1,3-dimethylimidazol-2-ylidene adsorbed on Ru(0001), with a full layer of H in fcc hollows, coverage 0.99 per nm², intact
functional: rev-vdW-DF2
remark: not checked against measurements; at best metastable, as a reacted form is lower in r2SCAN+rVV10
energy of adsorption, negative when adsorption is favorable: -1.01 eV

near-interfacial oxygen vacancy in the Al2O3/Si(001) system, 6.7 Å into the amorphous Al2O3 from interface 1, the upper (001) face of Si against Al2O3, at a site bonded to 3 Al
functional: HSE06
remark: one site in one model; includes a wider rearrangement of the stack; not converged with the cell's size; a lower structure may be missing; this method missed its lab check
effective correlation energy U for defect charge q = +1: -0.11 eV

gas-phase reaction SbH2(tBu) → SbH + isobutane
functional: transition-state theory on r²SCAN-D4//PBE0-D3(BJ)
remark: not checked against measurements; the products need a change of spin
log10 of the first-order rate coefficient at the high-pressure limit, in s⁻¹, at 200 °C: -5.2
log10 of the first-order rate coefficient at the high-pressure limit, in s⁻¹, at 300 °C: -2.0
log10 of the first-order rate coefficient at the high-pressure limit, in s⁻¹, at 400 °C: 0.4

*CH2NH2 → *CH2 + *NH2 on the Si-terminated (111) facet of NiSi2
functional: optB88-vdW//rev-vdW-DF2
remark: not checked against measurements
reaction energy with each species adsorbed separately: -0.29 eV

SiCl3I* → SiCl3* + I* on the Si-terminated C54-TiSi2(111) surface
functional: rev-vdW-DF2
remark: not checked against measurements
reaction energy with each species adsorbed separately: -1.13 eV

single nitrogen atom on a perfect, unsupported hexagonal SiO2 double layer
functional: r²SCAN+rVV10
remark: r2SCAN+rVV10 missed the one such barrier measured; the atom probably desorbs more easily than it passes
energy barrier for passing through the sheet from the landing site: 0.29 eV

β-Si3N4(0001) with 6.0 NH2 and 6.0 NH per nm², reaction N-H* + SiMe3(NHSiMe3) → N-SiMe3* + SiMe3(NH2) (first ligand exchange), 1.50 nm² cell
functional: r²SCAN+rVV10
Si–N distance for the bond formed in the reaction, in the product: 1.72 Å

HfCp(NMe2)3 adsorbed on 4H-SiC(0001), with one H on each top Si atom, coverage 1.02 per nm², intact
functional: rev-vdW-DF2//r²SCAN+rVV10
remark: not checked against measurements
energy of adsorption, negative when adsorption is favorable: -0.58 eV